DFT results

1. S replacing Cu at the coincidence-site interface joining the Al-terminated (001) face of θ-CuAl2 to the (001) face of TiN, areal solute density 1/0.72 nm⁻², commensurate 1:4 surface cells, θ = 0°, ε(TiN) = 0.3%, 0.3%: r²SCAN (remark: not checked against measurements; an idealized interface, with no sites tried inside the TiN; the solute relaxes over 1 Å off that site) segregation energy from its most stable form, off the lattice sites beside an empty Cu site, in bulk CuAl2 (negative if bound) (most stable site) -0.70 eV